{"compound": "C26H34N2O4", "space_group": "No. 1", "method": "HSE06", "calculated least direct gap [eV]": 5.64, "calculated band gap with spin-orbit coupling [eV]": 5.63}
{"compound": "KFe2O4(O2)", "space_group": "No. 2", "method": "HSE06", "calculated least direct gap [eV]": 1.96}
{"compound": "BaGa2I8", "space_group": "C2/m", "method": "r2SCAN+rVV10", "calculated least direct gap [eV]": 2.39, "calculated band gap with spin-orbit coupling [eV]": 2.08}
{"compound": "Sc3O3N", "space_group": "P21/m", "method": "HSE06", "calculated least direct gap [eV]": 2.47, "calculated band gap with spin-orbit coupling [eV]": 2.43}
{"compound": "AgAuF6", "space_group": "No. 149", "method": "HSE06", "calculated least direct gap [eV]": 1.54, "calculated band gap with spin-orbit coupling [eV]": 1.45, "calculated least direct gap with spin-orbit coupling [eV]": 1.51}
{"compound": "Ga3O3N", "space_group": "P-6", "method": "HSE06", "calculated least direct gap [eV]": 2.67, "calculated band gap with spin-orbit coupling [eV]": 2.67}
{"compound": "CsAsOF4", "space_group": "No. 14", "method": "HSE06", "calculated least direct gap [eV]": 6.45, "calculated band gap with spin-orbit coupling [eV]": 6.42}
{"compound": "YbMo6S8", "space_group": "No. 148", "method": "HSE06", "calculated least direct gap [eV]": 0.08}
{"compound": "Sr3V5O12", "space_group": "I41/acd", "method": "HSE06", "calculated least direct gap [eV]": 2.04}
{"compound": "ordered Sr2.5Ca0.5As2", "space_group": "No. 71", "method": "HSE06", "calculated least direct gap [eV]": 0.14, "calculated band gap with spin-orbit coupling [eV]": 0.13, "calculated least direct gap with spin-orbit coupling [eV]": 0.13}
{"compound": "Sr2NdCu2NbO8", "space_group": "No. 140", "method": "HSE06", "remark": "4f levels left out", "calculated least direct gap [eV]": 3.17}
{"compound": "BaSrH3Br", "space_group": "P3m1", "method": "HSE06", "calculated least direct gap [eV]": 3.22, "calculated band gap with spin-orbit coupling [eV]": 3.03}
{"compound": "Sn3TeSeS", "space_group": "P21/m", "method": "HSE06", "calculated least direct gap [eV]": 1.05, "calculated band gap with spin-orbit coupling [eV]": 0.53, "calculated least direct gap with spin-orbit coupling [eV]": 0.99}
{"compound": "CuSc5S8", "space_group": "F-43m", "method": "HSE06", "calculated least direct gap [eV]": 2.10, "calculated band gap with spin-orbit coupling [eV]": 2.07}
{"compound": "BiZnF5", "space_group": "P21/c", "method": "HSE06", "calculated least direct gap [eV]": 6.11, "calculated band gap with spin-orbit coupling [eV]": 5.48, "calculated least direct gap with spin-orbit coupling [eV]": 5.65}
{"compound": "C3HAg2N3O3", "space_group": "C2/c", "method": "HSE06", "calculated least direct gap [eV]": 3.72, "calculated band gap with spin-orbit coupling [eV]": 3.64}